Formula, Symmetry, Case, Functional, Remark, Result, lab value
Al6As5Sb, Pmm2, "neutral Al-on-Sb antisite, 72-atom cell", GGA-PBEsol, "doubtful: the moment doesn't fit the electron count, so bands are partly filled on this k-mesh", total spin moment per cell 1 μB; maximum local spin moment 0.158 μB, -
V₆RhCo, Pm3̄, -, HSE, -, average DOS within approximately ±0.4 eV of the Fermi level 0.539 states/eV per atom, -
CrRh₈, I4/mmm, -, PET-OMat-S (machine-learned potential), -, lowest ω_opt(Γ) (< 0 if imaginary) 131.2 1/cm, -
CaIn6Ga, P4/mmm, "neutral In vacancy (site 1 of 2), 32-atom cell", r²SCAN, -, average outward breathing displacement of the defect's nearest neighbours -0.070 angstrom; largest displacement of a host atom 0.381 angstrom, -
HfMoO₄, I4₁/amd, -, r²SCAN, -, formation energy -2.82 eV/atom, -
Sr₃ScIn₁₂, P4/mmm, "neutral Sr self-interstitial (Srᵢ), vs. pure elements, 32 atoms/cell", r²SCAN+SOC, doubtful: it includes the strain energy of another functional's geometry, E_form 0.37 eV, -
Hf₃Zr₂Se₆Te₄, P3m1, "Ta-for-Zr substitution (Ta_Zr) (site 1 of 2), 1-in-6 replacement", r²SCAN+D3(BJ), -, substitution energy E_sub 2.27 eV, -
Nb₅Ge₂Sb, Fmmm, "Cd-for-Sb substitution (Cd_Sb), 1-in-4 replacement", HSEsol, -, average DOS within approximately ±0.4 eV of the Fermi level 0.374 states/eV per atom, -
AsSeCl, C2/m, "2D sheet, 3 monolayers", r²SCAN, -, IP 6.10 eV, -
WRh₈, I4/mmm, -, GGA-PBEsol, without LO-TO splitting, ω_max(Γ) 241 1/cm, -
ordered NbAs₀.₂₅P₀.₇₅, Pmm2, "Ti-for-Nb substitution (Ti_Nb) (site 1 of 6), 1-in-16 replacement", DFT-LDA, doubtful: it includes the strain energy of another functional's geometry, substitution energy E_sub -0.12 eV, -
Sc₅Te₂, Cmcm, "neutral Te self-interstitial (Teᵢ), 28-atom simulation cell, Sc-rich chemical potentials", r²SCAN+SOC, doubtful: it includes the strain energy of another functional's geometry, E_form 5.23 eV, -
Ba₃SSe₂, P3̄m1, "N-for-S substitution (N_S), 1-in-4 replacement", r²SCAN, doubtful, substitution energy E_sub 5.07 eV, -
CoVO₄, C2/m, "Ti-for-vanadium substitution (Ti_V), 1-in-6 replacement", DD-r²SCANH, -, calculated occupied-unoccupied gap 1.695 eV; total spin moment per cell 1 μB; maximum local spin moment 0.878 μB, -
Ru₂Ni₂Cu₃ (112̄0), R3m, 6.4 Å thick film, AM05, doubtful, work function φ 4.23 eV, -
Sc6Al2CN, I4/mmm, -, HSE, -, average DOS within approximately ±0.4 eV of the Fermi level 0.280 states/eV per atom, -
Hf₄VS₈Se₂, Cm, "2D sheet, 1L", rVV10, doubtful: the reference from which the result counts may be unsound, work function φ 5.98 eV, -
In₄Ga₄S₃Se₅, P3m1, "neutral In vacancy defect (Vac_In) (site 4 of 4), vs. pure elements, 48 atoms/cell", HSE06+D3(BJ), doubtful: it includes the strain energy of another functional's geometry, E_form 3.48 eV, -
Sc4PtIn3, P4/mmm, "neutral Sc vacancy (12-fold site), 32-atom cell", r²SCAN, -, average outward breathing displacement of the defect's nearest neighbours -0.038 angstrom; largest displacement of a host atom 0.063 angstrom, -
SrCa3Zn2, P4/mmm, -, r²SCAN, -, average DOS within approximately ±0.2 eV of the Fermi level 0.786 states/eV per atom, -
Zr₁₂O₃N, P312, -, r²SCAN, -, average DOS within approximately ±0.4 eV of the Fermi level 0.539 states/eV per atom; Zr₃O–Zr₃N mixing energy (P3̄1c endmembers as reference) -2.479 meV atom⁻¹, -
Rb₂CaCl₂I₂, I4/mmm, -, PET-MAD-S 1.6 (machine-learned potential), -, elastic stiffness c44 4.33 GPa; Poisson's ratio (Voigt–Reuss–Hill average) 0.271; longitudinal wave velocity of the polycrystalline aggregate 2.884 km/s; polycrystalline transverse sound velocity 1.616 km/s; elastic Debye temperature θD 158.7 K, -
Ti₆PdSb, Pm3̄, -, MS0, -, average DOS within approximately ±0.4 eV of the Fermi level 1.061 states/eV per atom, -
Fe₅Co₆Si (001), Immm, 5.9 Å thick film, HSE12s, -, average DOS within approximately ±0.2 eV of the Fermi level 0.142 states/eV per atom; DOS spin polarization near EF 32.65 %; maximum local spin moment 3.521 μB, -
MoAs₂ (100), Cmc2₁, 9.7 Å thick film, r²SCAN, -, calculated energy gap 0.00 eV, "bulk MoAs2 (C2/m): band gap = 0 eV (a metal, no gap)"
LaZn3Ge, Fmm2, -, WC, -, atomic volume 18.7 Å³/atom, -
Y₂Sc₃InN₆, Pm, -, r²SCANh, -, calculated maximum gap around the Fermi energy 1.457 eV; calculated occupied-unoccupied gap 1.457 eV, -
HfZrNi₁₂Sb₂, I4/mmm, -, WC, -, calculated energy gap 0.00 eV, -
GeF₂, P2₁2₁2₁, "Sn-for-Ge substitution (Sn_Ge), doped with 12.5% tin", HSE, -, calculated maximum gap around the Fermi energy 5.095 eV; calculated occupied-unoccupied gap 5.095 eV, -
MgTi2Ga2, P4/mbm, "(101) surface, 9.2 Å film", EV93, -, average DOS within approximately ±0.2 eV of the Fermi level 0.794 states/eV per atom, -
Zr5TiC6, P-1, -, HSE, -, average DOS within approximately ±0.4 eV of the Fermi level 0.107 states/eV per atom, -
Y4CNS2, P-3m1, "neutral S-on-C antisite, 32-atom cell", r²SCAN, -, average DOS within approximately ±0.4 eV of the Fermi level 0.294 states/eV per atom, -